First-principles data

## cobalt hafnium germanide Co2HfGe2 (space group I4/mmm, tetragonal)
BEEF-vdW results
ΔHf: -0.35 eV per atom

## Y4CdAuZn2 (space group P2/m), 2 + 2 superlattice
MACE-MPA-0 (machine-learned potential) results
ΔHf: -0.49 eV per atom

## VMoWSi3C6 (space group P3m1, trigonal), superlattice period 1 + 1
HSE06 results
remark: doubtful: it includes the strain energy of another functional's geometry
ΔHf: 0.20 eV per atom

## Nb-Ag-Ir-Cu compound NbAgIrCu (space group Pmmm, orthorhombic)
LDA results
remark: doubtful: it includes the strain energy of another functional's geometry
ΔHf: 0.12 eV per atom

## Ba-Au-Ga compound BaAu3Ga (space group I4mm, tetragonal)
vdW-DF-cx results
remark: doubtful: it includes the strain energy of another functional's geometry
ΔHf: -0.55 eV per atom

## Mo-Co-Rh-Al compound MoCoRhAl3 (space group P4/mmm, tetragonal), superlattice period 1 + 1
PBEsol results
ΔHf: -0.54 eV per atom

## ordered Al0.5Ga0.5Te (space group P4/nmm, tetragonal), superlattice period 4 + 4
PBEsol results
ΔHf: -0.23 eV per atom

## ordered Ru2Si0.5Ge0.5 (space group Pmc21, orthorhombic), superlattice period 1 + 1
PBEsol results
ΔHf: -0.27 eV per atom

## Zr-Sc-Cu-Ag compound ZrScCu4Ag6 (space group Pmn21, orthorhombic), superlattice period 2 + 2
MACE-MPA-0 (machine-learned potential) results
ΔHf: -0.05 eV per atom

## Ba2Sr2AgAuO4F2 (space group Cm, monoclinic), superlattice period 2 + 2
rev-vdW-DF2 results
remark: doubtful: it includes the strain energy of another functional's geometry
ΔHf: -2.48 eV per atom

## LaCoSi3 (space group I4mm)
PET-OMat-S (machine-learned potential) results
ΔHf: -0.68 eV per atom

## PbGe3C (space group Imm2, orthorhombic)
r2SCAN results
ΔHf: 0.44 eV per atom

## HfCoB3 (space group Cmcm)
PET-OMat-S (machine-learned potential) results
ΔHf: -0.67 eV per atom

## potassium barium antimonide KBaSb (space group P63/mmc, hexagonal)
HSE06 results
ΔHf: -0.94 eV per atom

## Cs2MnCdBr6 (space group P-6m2), 2 + 2 superlattice
SOGGA results
remark: not the ground state
ΔHf: -1.35 eV per atom

## MoSe2F (space group R-3m, rhombohedral)
PBEsol results
remark: doubtful: the cell's symmetry or starting geometry may have kept it from a lower structure
ΔHf: -0.60 eV per atom

## V-Fe-Ru compound V2FeRu (space group P4/mmm, tetragonal), superlattice period 1 + 1
PET-OMat-S (machine-learned potential) results
ΔHf: -0.17 eV per atom

## Hg3ZnSeSTe2 (space group P3m1, trigonal), superlattice period 2 + 2
r2SCAN results
ΔHf: -0.29 eV per atom

## Mn-Sn-Ni compound MnSnNi6 (space group P4/mmm, tetragonal), superlattice period 2 + 2
WC results
remark: doubtful: it includes the strain energy of another functional's geometry
ΔHf: -0.12 eV per atom

## ordered Cd0.5Zn0.5S (space group R3m, rhombohedral)
LDA results
remark: doubtful: it includes the strain energy of another functional's geometry
ΔHf: -0.75 eV per atom

## Mo-Co-Ni compound MoCoNi2 (space group P4/mmm, tetragonal)
RPA@PBEsol results
remark: doubtful: it includes the strain energy of another functional's geometry
ΔHf: 0.11 eV per atom

## CuHg2GaSe2S2 (space group Fmm2, orthorhombic), superlattice period 1 + 1
GAM results
ΔHf: -0.21 eV per atom

## VFeNiPt (space group P4/mmm), 1 + 1 superlattice
rSCAN results
remark: doubtful: it includes the strain energy of another functional's geometry
ΔHf: -0.27 eV per atom

## dimanganese boride (space group I4/mcm, tetragonal)
RPA@PBEsol results
remark: doubtful: it includes the strain energy of another functional's geometry
ΔHf: -0.38 eV per atom
observed: formation enthalpy = -91.6 kJ/mol, or -0.316 eV/atom (tetragonal, 298 K)

## MgCdGe2P4 (space group R3m), 1 + 1 superlattice
r2SCAN results
ΔHf: -0.12 eV per atom

## silver aluminum gallium oxide Ag2AlGaO4 (space group R-3m, rhombohedral), superlattice period 2 + 2
HSE06 results
ΔHf: -1.65 eV per atom

## rubidium europium oxide RbEuO2 (space group R-3m, rhombohedral)
r2SCAN results
ΔHf: -2.58 eV per atom

## Zr-Nb-V-Mn compound ZrNbVMn (space group P4/mmm, tetragonal), superlattice period 1 + 1
r2SCAN results
ΔHf: 0.14 eV per atom

## ordered Ta0.5Nb0.5Ir3 (space group P-6m2, hexagonal), superlattice period 1 + 1
HSE06 results
remark: doubtful: it includes the strain energy of another functional's geometry
ΔHf: -0.82 eV per atom

## half-Heusler TmPdSb
r2SCAN results
ΔHf: -1.03 eV per atom

## indium niobate (space group Cmcm, orthorhombic)
r2SCAN results
ΔHf: -2.42 eV per atom

## La-Au-Cu-Ga compound LaAuCuGa2 (space group P4/nmm, tetragonal)
WC results
remark: doubtful: it includes the strain energy of another functional's geometry
ΔHf: -0.59 eV per atom